Computed values

Al7BN8 (Cm), Sb_{B} center, alloy with an ordered atomic arrangement
functional: G₀W₀@r2SCAN + r2SCAN relaxation energies
remark: the host's gap may be too narrow; not converged with the cell's size; not checked against measurements
(0/-2) charge transition level above the VBM: 4.42 eV

hexagonal La2O3 (P-3m1), Fe on La's site, in its lowest form at each charge
functional: DFT-r2SCAN
remark: not checked against measurements
(+2/+1) charge transition level above the VBM: 0.05 eV
pressure coefficient of the (+2/+1) charge transition level with respect to the valence band edge: -8 meV/GPa
pressure coefficient of the (+2/+1) transition level relative to the conduction band, as depth below the CBM: 10 meV/GPa

3C-SiC (F-43m), Cl on C's site, in its lowest form at each charge
functional: DFT-HSE06
remark: not checked against measurements
(+2/+1) charge transition level above the VBM: 1.88 eV
pressure coefficient of the (+2/+1) charge transition level with respect to the valence band edge: 1 meV/GPa
pressure coefficient of the (+2/+1) transition level relative to the conduction band, as depth below the CBM: -4 meV/GPa

monoclinic hafnia, Re_{Hf} center, M_tot = 0 μ_B at q = -3, M_tot = 1 μ_B at q = -4, metastable state at q = -3
functional: HISS
remark: one charge is never the lowest (negative U); a lower electronic state was found; this method missed its lab check
(-3/-4) charge transition level above the VBM: 5.00 eV
(-3/-4) charge transition level below the CBM: 1.58 eV